Computed values

[TPSS] cubic Pb2ScBiO6 [Fm-3m, No. 225]: volume = 14.4 Å^3/atom